Calculated properties

HfO2(001) (monoclinic, clean surface), surface Hf atom (bonded to 5 O, and to Cl of the adsorbate; 0.9 Å below the adsorbate-free surface's top heavy atom) beside intact adsorbed Si2Cl6, adsorption density 0.95 nm⁻²; r²SCAN ΔSCF on r²SCAN+rVV10 geometries (remark: its lab check passed, but had no case like this; the surface is metastable, as it has a lower form; its calibration, in a metal, may not carry over; at best metastable, as a reacted form is lower; less sure for a transition metal in a compound); EB(Hf 4f7/2) (adsorbate-free surface E_vac = 0, calibrated to one experimental line): 22.27 eV